Simulation summary

formula, space group, case, theory, remark, directionally averaged hole effective mass (harmonic mean) [m₀]
scandium niobium oxide ScNbO₄, P4̄m2, at the lattice parameters of YNbO₄, DFT (PBEsol), doubtful, 1.722
Hg₃Zn₅S₇Se, P3m1, -, AM05, -, 0.343
AuTaBr6, R-3, at 8 GPa, r2SCAN meta-GGA, doubtful, 0.486
GaOBr, Pmmn, -, HSE06+D3(BJ), doubtful, 1.204